First-principles data

formula; symmetry; system; theory; electron affinity [eV]
monoclinic HgMgSe2; Cm; (010) slab, d_slab = 6.4 Å; r2SCAN; 4.02
orthorhombic CdTe3Zn2; Imm2; (010) slab, d_slab = 6.6 Å; vdW-DF2; 4.15
GeI2; R-3m; sheet, 3 layers; HISS; 3.55
orthorhombic HgTe2Zn; Pmn21; (100) slab, d_slab = 6.6 Å; HISS+SOC; 3.57
monoclinic AgAsPbS3; P21/c; (001) slab, d_slab = 10.9 Å; PBEsol; 3.89
GaAlS3; Cmc21; sheet, 1 layer; rVV10; 4.07
Cl2Se2Zr; -; Cl-site F in a sheet, doped with 8.33% fluorine; r2SCAN; 4.35
trigonal Br6CsSbSn; P312; (11-20) slab, d_slab = 7.4 Å; PBEsol; 3.52
CaO2; -; (001) surface slab, around 14 angstroms thick, outermost calcium swapped out for strontium; HLE16; 1.81
monoclinic HfTe5; Cm; 2D slab, 1L nanosheet; r2SCAN+rVV10; 4.34
monoclinic KLiTe2Zn; C2/m; (110) slab, d_slab = 8.3 Å; HSE06; 2.24
tetragonal BrCl3Cs4; I4/mmm; (100) slab, d_slab = 10.5 Å; r2SCAN; 0.80